Q: What does r2SCAN meta-GGA give for the (110) surface of CuNi2O4 [Fd-3m] (slab: large)?
A: The r2SCAN-calculated hydrogen adsorption energy ΔE_H is -1.89 eV, the *CH3 adsorption energy ΔE from r2SCAN is -0.61 eV and the r²SCAN adsorption energy difference ΔE_H − ΔE_CH3 is -1.28 eV.